First-principles data

Calculations on Cu₂BiSbS₄ (Pmn2₁) with DFT (PBEsol) yield a mean electron mass of 0.60 m_e. Calculations on a film with its surfaces parallel to the (100) planes of MgFeF₄ (magnesium iron fluoride) (film thickness ca. 10 Å, Miller indices {110} in the underlying tetragonal lattice, Cl substitution at the outermost F positions) with r2SCAN meta-GGA yield a largest spin moment on one atom of 3.519 μB. With r2SCAN meta-GGA, we obtain for a neutral Cl monovacancy (V(Cl)) (site 1 of 2) in a sheet of ordered ZrNCl₀.₇₅Br₀.₂₅ (cell size N_atoms = 36) an ionization energy of 4.62 eV. Calculations on a substitutional Ge impurity at the P site (Ge(P)) in lithium hexafluorophosphate (R-3) (+3% biaxial strain in the (0001) plane (indexed on the ordered cell), 1 in 4) with r²SCAN+rVV10 yield a net spin moment of the cell of 1 μB and a largest spin moment on one atom of 0.113 μB. With r2SCAN meta-GGA, we obtain for the (100) face of Co₂Al₃ intermetallic (C2/m) (3.7 Å thick layer) a work function of 4.00 eV. Calculations on a neutral H monovacancy (v(H)) in divanadium hydride (I4₁/amd) (24-atom supercell, V-rich conditions) with r2SCAN meta-GGA yield a defect formation energy of 0.15 eV. Calculations on ordered Hf₀.₅Zr₀.₅SiO₄ (I-4m2) with PBE0 yield a calculated band gap of 7.42 eV. Calculations on ordered Sc₀.₅In₀.₅N (R-3m) with PET-OMat-S (machine-learned potential) yield a volume of 12.3 Å³/atom. Calculations on the ordered CdS₀.₂Se₀.₈ (11-20) surface (R3m) (8.7 Å thick layer) with DFT (PBE) yield an ionization energy of 5.78 eV. Calculations on a neutral P-on-Ga antisite (site 2 of 5) in InGa5PAs5 (Cm) (36-atom cell) with HSE06 hybrid DFT (remark: doubtful: the step to a band edge, which was taken from another method's bands, may not hold here) yield a calculated gap between filled and empty levels of 0.186 eV. Calculations on a neutral O vacancy (4-fold site) in LaBi2FeO6 (R3) (30-atom cell) with DFT (PBEsol) yield a net spin moment of the cell of 13 μB and a largest spin moment on one atom of 3.467 μB. With DFT (PBEsol), we obtain for the neutral Se self-interstitial (Seᵢ) in zincblende beryllium selenide (F-43m) (cell size N_atoms = 54) a largest shift of a host atom of 1.153 Å.